DFT results

- FeCo2Si (space group Fm-3m), +0.5% biaxial strain in the (001) plane: PW91 (remark: doubtful) density of states within about 0.2 eV of the Fermi energy 0.981 states/eV per atom, spin polarization near EF -60.87 %
- InAg3O2 (space group Cmme), at 8 GPa: r2SCAN length of lattice vector a 6.165 Å, unit-cell parameter b 8.375 Å, lattice parameter c 7.285 Å, ρ 8.308 g cm⁻³, mean nearest-neighbour distance 2.117 Å, shortest Ag nearest-neighbour distance 2.099 Å
- NiO (space group P42/mmc): WC calculated Eg 0.00 eV [expt.: NiO (rock-salt, Fm-3m): band gap = 4.0 eV (approximate, gap for the d states)]
- AlYO₃ (space group P3m1): LDA (remark: without LO-TO splitting) top zone-centre optical mode 733 cm^-1